r2SCAN meta-GGA run on VRuRh6 (P4/mmm) finished: volume per atom = 13.7 Å³ per atom
r2SCAN meta-GGA run on SrAgAu2Ga (I-4m2) finished: ε′(633 nm) = -16, optical dielectric constant (imaginary part, 633 nm) = 14
r2SCAN+rVV10 run on Bi2CuScSe5 (Cmc21) finished: average Bader volume per Bi atom = 25.3 Å³, average Bader volume per Cu atom = 14.1 Å³, average Bader volume per Sc atom = 10.8 Å³, average Bader volume per Se atom = 29.9 Å³
r2SCAN meta-GGA run on K5(CN2)3 (Im-3m) finished: Fermi-level density of states = 0.82 per eV per atom